Computed values

Task: estimate the the learned potential PET-MAD, at its own relaxed structure and not DFT's result for In1 Pd3 Si2 (P6/mmm).
Answer: volume V after geometry optimisation with a machine-learned force field 17.28 Å3/atom, formation energy from a machine learning potential at its own optimized geometries -0.422 eV/atom and energy relative to competing phases from a machine-learning potential at its own optimized geometries 141 meV per atom

Q: What does the learned potential PET-MAD, at its own relaxed structure and not DFT's give for Ca2 Se8 Zr3 (R$\bar{3}$m)?
A: The volume V after geometry optimisation with a machine-learned force field is 30.42 Å3/atom, the formation energy from a machine learning potential at its own optimized geometries is -0.436 eV/atom and the energy relative to competing phases from a machine-learning potential at its own optimized geometries is 1370 meV per atom.